According to transition-state theory on ωB97M-V//r2SCAN+rVV10, bis(N,N'-diisopropylacetamidinato)cobalt adsorbed on a full inhibitor layer of (dimethylamino)trimethylsilane (bound by SiMe3(NMe2) + H* → SiC3H9* + C2H7N; 0.7 per nm²) on methylated a-SiO2 representing SiOCH, with surface densities of 2.8 nm⁻² for Si-CH3 and 1.4 nm⁻² for OH (supercell area of 1.45 nm²) (remark: not checked against measurements; one patch of a glass that a learned potential made; the slab may have a lower form; with estimated vibrations) has a log10 of the first-order rate constant for molecular desorption in s⁻¹ at 150 °C of 9.5, a log10 of the first-order rate constant for molecular desorption in s⁻¹ at 250 °C of 11.5 and a log10 of the first-order rate constant for molecular desorption in s⁻¹ at 350 °C of 12.9.
At the transition-state theory on r2SCAN+rVV10 level, H2 adsorbed on a full inhibitor layer of C6H6 (bound by C6H6 → C6H5* + ½ H2; 2.7 per nm²) on pristine W(110) (supercell area of 1.48 nm²) (remark: this method missed its lab check on layers' densities and losses) shows a log10 of the first-order rate constant for molecular desorption in s⁻¹ at 350 °C of 13.1 and a log10 of the first-order rate constant for molecular desorption in s⁻¹ at 450 °C of 13.1.
According to transition-state theory on optB88-vdW//r2SCAN+rVV10, MoO2Cl2 adsorbed on a full inhibitor layer of butanethiol (bound by BuSH → C4H9S* + ½ H2; 5.6 per nm²) on bare Cu(110) (1.08 nm² cell) (remark: not checked against measurements; with estimated vibrations) has a log10 of the first-order rate constant for molecular desorption in s⁻¹ at 250 °C of 13.0.
According to transition-state theory on HSE06-D3(BJ)//r2SCAN+rVV10, H2 adsorbed on Cu2O(100) with 5.6 bridging OH per nm² (a model of copper's native oxide), carrying the product of Mo(C6H6)2 → C12H11Mo* + H* (by C-H scission) (1.43 nm² cell) (remark: not checked against measurements; the precursor's own reaction is doubtful) has a log10 of the first-order rate constant for molecular desorption in s⁻¹ at 150 °C of 12.7, a log10 of the first-order rate constant for molecular desorption in s⁻¹ at 250 °C of 12.8, a log10 of the first-order rate constant for molecular desorption in s⁻¹ at 350 °C of 12.9 and a log10 of the first-order rate constant for molecular desorption in s⁻¹ at 450 °C of 12.9.
According to transition-state theory on optB88-vdW//r2SCAN+rVV10, tricarbonyl(trimethylenemethane)ruthenium adsorbed on a full inhibitor layer of pinacolborane (bound by HBpin → HBpin*; 2.2 per nm²) on bare TiN(100) (1.78 nm² cell) (remark: not checked against measurements; with estimated vibrations) has a log10 of the first-order rate constant for molecular desorption in s⁻¹ at 150 °C of 12.7.
According to transition-state theory on r2SCAN+rVV10, MoO2Cl2 adsorbed on surface-chlorinated (-111)-oriented monoclinic HfO2 carrying 2.3 terminally bound and 6.9 bridge-bonded Cl per nm² (supercell area of 1.31 nm²) (remark: not checked against measurements; includes the strain of a crowded layer) has a log10 of the first-order rate constant for molecular desorption in s⁻¹ at 150 °C of 12.2.
At the transition-state theory on r2SCAN+rVV10 level, tricarbonyl(trimethylenemethane)ruthenium adsorbed on a full inhibitor layer of 1-hexene (bound by BuCHCH2 → C6H11* + ½ H2; 4.4 per nm²) on bare Ru(0001) (1.57 nm² cell) (remark: not checked against measurements; with estimated vibrations) shows a log10 of the first-order rate constant for molecular desorption in s⁻¹ at 150 °C of 12.3.
At the transition-state theory on r2SCAN+rVV10 level, tricarbonyl(trimethylenemethane)ruthenium adsorbed on a full inhibitor layer of butanethiol (bound by BuSH → C4H9S* + ½ H2; 5.0 per nm²) on Mo(110) + (2×1)-O(3-fold hollow) at θ = 1/2 (supercell area of 1.82 nm²) (remark: not checked against measurements; with estimated vibrations) shows a log10 of the first-order rate constant for molecular desorption in s⁻¹ at 150 °C of 12.2.
According to transition-state theory on optB88-vdW//r2SCAN+rVV10, Si3H8 adsorbed on Si(110), with one H on each top Si atom (1.25 nm² cell) (remark: not checked against measurements) has a log10 of the first-order rate constant for molecular desorption in s⁻¹ at 150 °C of 11.7 and a log10 of the first-order rate constant for molecular desorption in s⁻¹ at 250 °C of 12.6.
At the transition-state theory on rev-vdW-DF2//r2SCAN+rVV10 level, (cyclopentadienyl)tris(dimethylamido)hafnium adsorbed on β-Si3N4(0001) with 6.0 Si-H/nm² and 6.0 NH/nm² (supercell area of 1.50 nm²) (remark: not checked against measurements) shows a log10 of the first-order rate constant for molecular desorption in s⁻¹ at 150 °C of 11.9.
According to transition-state theory on optB88-vdW//r2SCAN+rVV10, MoO2Cl2 adsorbed on a full inhibitor layer of (dimethylamino)dimethyl(octyl)silane (bound by SiMe2(nOct)(NMe2) + H* → SiC10H23* + C2H7N; 2.7 per nm²), less one molecule per cell, on a-Al2O3 slab with 7.2 surface OH per nm² (supercell area of 1.11 nm²) (remark: not checked against measurements; it binds more strongly between the inhibitors; one patch of a glass that a learned potential made; rates may be too high at low temperature; the slab has a lower form; with estimated vibrations) has a log10 of the first-order rate constant for molecular desorption in s⁻¹ at 250 °C of 11.4, a log10 of the first-order rate constant for molecular desorption in s⁻¹ at 400 °C of 12.5 and a log10 of the first-order rate constant for molecular desorption in s⁻¹ at 550 °C of 13.2.